Simulation summary

r2SCAN-L run on BaMgAuAg (space group R3m) finished: DOS within ~0.2 eV of EF = 0.521 states/eV per atom, mean magnitude of the group velocity on the Fermi surface = 5.953 10⁵ m/s
GGA-PBEsol run on ruthenium zinc silicide RuZn2Si (space group P63/mmc), (10-10) slab, d_slab = 6.9 Å (remark: doubtful) finished: DOS within ~0.2 eV of EF = 0.468 states/eV per atom
GGA-PBEsol run on iron rhodium sulfide FeRhS4 (space group P21/c), (010) slab, d_slab = 8.2 Å finished: DOS within ~0.2 eV of EF = 0.511 states/eV per atom
r²SCAN run on lanthanum platinum palladium silicide LaPt2PdSi2 (space group P-3m1), (10-10) slab, d_slab = 10.9 Å finished: DOS within ~0.2 eV of EF = 0.431 states/eV per atom
vdW-DF3-opt2 run on V3W6Cr2, (110) film, about 8 Å thick (on the ordered crystal's own axes) finished: DOS within ~0.2 eV of EF = 0.873 states/eV per atom
optB86b-vdW run on HfZr2Se3Te3 (space group Cm) finished: DOS within ~0.2 eV of EF = 0.202 states/eV per atom
HSE run on ErPdAsP (space group P4/nmm) finished: DOS within ~0.2 eV of EF = 0.576 states/eV per atom, spin polarisation of the electronic states near the Fermi level = -13.90 %, maximum site-projected spin moment = 3.028 μB
GGA-PBEsol run on ErNiAl intermetallic (space group P-62m) finished: DOS within ~0.2 eV of EF = 1.980 states/eV per atom, spin polarisation of the electronic states near the Fermi level = -67.00 %, maximum site-projected spin moment = 2.585 μB